When oxygen vacancy near the interface of (1-100)-oriented GaN with SiO2 (a-SiO2 side, 2.3 Å from interface 1, site with 2 Si nearest neighbors) is calculated with TASK (remark: one site in one model; the same calculation in HSE06 missed its lab check), the thermodynamic charge-state transition energy (+2/0) from the valence band top of GaN is 1.22 eV.
When C on Ga's site with added H near the interface of Al2O3 on GaN(0001) (3.3 Å into the GaN from interface 1, the Ga face, (0001), of GaN against Al2O3) is calculated with DFT-HSE06 (remark: one site in one model; the passivant doesn't stay bonded at the defect; includes a wider rearrangement of the stack; involves a charge at which the stack's own anions bond to each other; this method missed its lab check), the thermodynamic charge-state transition energy (+4/+2) from the valence band top of GaN is 0.84 eV.
When O on N's site with added H near the interface of Si3N4 on the polar faces of GaN (d = 1.4 Å into GaN, interface 1: Ga-polar GaN(0001)/Si3N4) is calculated with DFT-HSE06 (remark: one site in one model; one charge is only metastable; includes a wider rearrangement of the stack; its depth differs with its charge; this method missed its lab check), the thermodynamic charge-state transition energy (+2/+1) from the valence band top of GaN is 4.56 eV.
When an O vacancy with 2 N in place of 2 O beside it near the interface of Al2SiO5 on GaN(0001) (0.8 Å into the amorphous Al2SiO5 from interface 1, the Ga face, (0001), of GaN against Al2SiO5) is calculated with TASK (remark: one site in one model; involves a charge at which two N have bonded as N2 or its anion; the defect moves or rebonds away from this site; includes a wider rearrangement of the stack; an unsure charge correction; its depth differs with its charge; the same calculation in HSE06 missed its lab check), the thermodynamic charge-state transition energy (+3/0) from the valence band top of GaN is 1.24 eV.
We ran TASK on Ga vacancy (V_Ga) near the heterojunction of pseudomorphic Al0.5Ga0.5N with GaN(0001) (in GaN, 6.2 Å from interface 1 (GaN (0001), Ga face, against Al0.5Ga0.5N), 4 N neighbours) (remark: one site in one model; a metastable level in HSE06; the defect moves or rebonds away from this site; the same calculation in HSE06 missed its lab check) and found that its thermodynamic charge-state transition energy (+3/+2) from the valence band top of GaN is 0.44 eV.
When a near-interface V_Ga-H defect in a pseudomorphic Al0.25Ga0.75N/GaN(0001) heterostructure (4.2 Å into the Al0.25Ga0.75N from interface 1, the Ga face, (0001), of GaN against Al0.25Ga0.75N) is calculated with DFT-HSE06 (remark: one site in one model; the defect moves or rebonds away from this site; a broken-symmetry spin state; this method missed its lab check), the thermodynamic charge-state transition energy (+4/+1) from the valence band top of GaN is 0.54 eV.
We ran TASK on nitrogen vacancy near the interface of (0001)-oriented GaN with HfO2 (0.9 Å into GaN from interface 2, N-face GaN (000-1) / HfO2, mixed 3 Ga, 1 Hf coordination) (remark: one site in one model; a metastable level in HSE06; the same calculation in HSE06 missed its lab check) and found that its thermodynamic charge-state transition energy (+1/0) from the valence band top of GaN is 2.34 eV, its thermodynamic charge-state transition energy (0/-1) from the valence band top of GaN is 2.30 eV and its thermodynamic charge-state transition energy (-2/-3) from the valence band top of GaN is 3.01 eV.